At the r2SCAN+rVV10 level, a surface O atom (bonded to H and Si, and to Hf of the adsorbate; level with the adsorbate-free surface's top heavy atom) beside the adsorbed product of the step O-HfCl2(OH)* + H2O → O-HfCl(OH)2* + HCl (earlier: HfCl4 binds at O-H and loses Cl as HCl, then H2O replaces the grafted group's Cl with OH, releasing HCl) on silanol-terminated SiO2 (α-cristobalite, (101) face) with 4.9 single ≡Si–OH sites per nm² (adsorbate coverage of 0.61 per nm²) (remark: the product may have lower forms) shows an O-H bond distance of 0.97 Å, an O-Si bond distance of 1.67 Å and a distance from surface O to the bonded Hf atom of the adsorbate of 2.36 Å.
At the r2SCAN+rVV10 level, a surface O atom (bonded to H and 2 Al, and to Zr of the adsorbate; level with the adsorbate-free surface's top heavy atom) beside the adsorbed product of the step O-H* + O-ZrCl3* → (O)2ZrCl2* + HCl (earlier: ZrCl4 binds at O-H and loses Cl as HCl) on hydroxylated alpha-phase Al2O3 (0001) with 15.3 × 10¹⁴ bridging OH groups per cm² (adsorbate coverage of 0.73 per nm²) (remark: the product may have lower forms) shows an O-H bond distance of 0.97 Å, a distance from O to its nearest bonded Al neighbour of 1.82 Å, a distance from O to its farthest bonded Al neighbor of 1.93 Å and a distance from surface O to the bonded Zr atom of the adsorbate of 2.54 Å.
At the r2SCAN+rVV10 level, an O atom (bonded to H and C; donating an H bond to O) of intact adsorbed acetic acid on amorphous HfO2 with 6.7 OH groups/nm² (adsorbate coverage of 0.84 per nm²) (remark: one small patch, and a learned potential made the glass) shows an O-H bond distance of 1.04 Å, an O-C bond distance of 1.30 Å, a H-to-acceptor separation in the H bond donated to oxygen of 1.51 Å and a height z (z = 0 at the top heavy atom of the adsorbate-free surface) of -1.1 Å.